First-principles data

clean Rh(111), surface Rh atom (bonded to 2 H and 9 Rh; 0.1 Å above the adsorbate-free surface's top heavy atom; one of 6 alike) beside reacted trisilylamine (split into H3NSi3 (on Rh) and 6 × H (on Rh)), coverage 1.01 per nm² by RPBE ΔSCF on r2SCAN+rVV10 geometries (remark: its lab check passed, but had no case like this; other products may be lower) -> core-level Rh 3d5/2 binding energy (from the Fermi level, calibrated to one measured line) 306.83 eV, core-level Rh 3d5/2 binding-energy shift (relative to the substrate's own line) -0.39 eV